## HfNiPt2 in P4/mmm
r2SCAN results
modulus of rigidity (G): 112 GPa
elastic modulus (E): 289 GPa
Poisson coefficient: 0.29
theoretical density: 17.3 g/cm^3
incompressibility K: 233 GPa
universal elastic anisotropy index: 0.19

## CaIrInGa in #12
r2SCAN results
C_abs/V of a small sphere in water (400–700 nm): 18 μm²/μm³
C_abs/V of a small sphere in water (700–1350 nm): 6.5 μm²/μm³

## Rb3WF6 in #128
HSE06 results
calculated energy gap: 2.49 eV

## (CH3NH3)2NaRuBr6 in #12
r2SCAN+rVV10 results
magnetic moment per atom: 0.04 μB per atom

## MgTiCuIn in P4mm
r2SCAN results
Curie temperature: 181 K
mean-field critical temperature: 270 K
Curie-Weiss temperature θCW: 270 K
bandwidth of the spin-wave dispersion: 265 meV

## CuFeO3 in #148
r2SCAN+U results
NN Fe–O separation: 1.93 Å
NN Cu–O separation: 1.97 Å

## AlPSe4 in #15
r2SCAN+rVV10 results
n(Al 3p) per atom summed over filled states: 1.6
n(P 3p) per atom summed over filled states: 2.9
n(Se 4p) per atom summed over filled states: 4.4
DOS-weighted average of E − E_VBM over occupied Se 4p states: -2.33 eV

## Pt2HfO6 in #162
r2SCAN results
electric field gradient Vzz at Hf: -0.83 ×10²¹ V/m²
asymmetry parameter of the electric field gradient at Hf: 0.00
Hf NQCC (absolute value): 67.5 MHz
highest-frequency Hf NQR line: 14.5 MHz
electric field gradient Vzz at O: -14.0 ×10²¹ V/m²
asymmetry parameter of the electric field gradient at O: 0.26

## RbMnScF6 in P312
r2SCAN+U results
CBM effective mass: 0.69 m_0

## PtAgAu4 in Cmmm
r2SCAN results
modulus of rigidity (G): 28.7 GPa
elastic modulus (E): 81.3 GPa
Poisson coefficient: 0.41
theoretical density: 17.7 g/cm^3
incompressibility K: 159 GPa
universal elastic anisotropy index: 1.5

## C7H2Cl3N in #14
r2SCAN+rVV10 results
NN C–H separation: 1.08 Å
NN C–N separation: 1.17 Å
nearest-neighbour C–C distance: 1.38 Å
NN C–Cl separation: 1.71 Å

## Sc8CO3N3 in R-3m
r2SCAN results
ħω_p: 3.72 eV
root mean square (RMS) electron velocity on the Fermi surface: 4.61 ×10⁵ m/s
ρ0λ product: 17.2 ×10⁻¹⁶ Ω m²
lowest free-carrier plasma energy: 3.65 eV
ωp,max: 3.88 eV
product of resistivity and electron mean free path along the most favourable axis: 16.2 ×10⁻¹⁶ Ω m²